DFT results

[isotropic Eliashberg theory in r2SCAN] Sc₄MgZn₅ (P4/mmm), spin-orbit: if heavy: superconducting transition temperature from isotropic Eliashberg theory = 0.0 K
[isotropic Eliashberg theory in r2SCAN] Ca₄In₂N (I4₁/amd): superconducting transition temperature from isotropic Eliashberg theory = 0.0 K
[isotropic Eliashberg theory in r2SCAN] HfTiN (Cmmm): superconducting transition temperature from isotropic Eliashberg theory = 0.6 K
[isotropic Eliashberg theory in r2SCAN] SrPrIr₄ (F4̄3m): superconducting transition temperature from isotropic Eliashberg theory = 14.8 K
[isotropic Eliashberg theory in PBEsol] Sc₂Ru₁₂P₇ (P6̄): superconducting transition temperature from isotropic Eliashberg theory = 0.8 K
[isotropic Eliashberg theory in PBEsol] Nb₂InC MAX phase (P6₃/mmc): superconducting transition temperature from isotropic Eliashberg theory = 0.0 K; vs measured: superconducting temperature = 7.5 K
[isotropic Eliashberg theory in r2SCAN] ScZrN₂ (P4/mmm), spin-orbit: if heavy: superconducting transition temperature from isotropic Eliashberg theory = 1.0 K
[isotropic Eliashberg theory in r2SCAN] Ho₂ZnSb₄ (P4̄m2): superconducting transition temperature from isotropic Eliashberg theory = 0.2 K
[isotropic Eliashberg theory in r2SCAN] Y₂ZrN₃ (P3̄m1): superconducting transition temperature from isotropic Eliashberg theory = 0.9 K
[isotropic Eliashberg theory in PBEsol] ZrNb₂C₃ (P3̄m1): superconducting transition temperature from isotropic Eliashberg theory = 5.6 K
[Eliashberg theory (on r2SCAN's linear response, with PBEsol's spin-orbit correction)] Hf₂Pd (I4/mmm), spin-orbit: if heavy: superconducting transition temperature from isotropic Eliashberg theory = 0.0 K, anisotropic Eliashberg T_c (r2SCAN, with any spin-orbit correction) = 0.2 K, electron-phonon coupling constant = 0.36, logarithmic moment ω_log of the Eliashberg spectral function at the r2SCAN level, after any spin-orbit correction = 10.9 meV, Sommerfeld constant from r2SCAN with any spin-orbit coupling correction included = 5.38 mJ/(mol K²), λ⟨ω²⟩ (r2SCAN, with any SOC correction) = 56 meV²
[isotropic Eliashberg theory in r2SCAN] HfZr5N4 (C2/m): superconducting transition temperature from isotropic Eliashberg theory = 3.5 K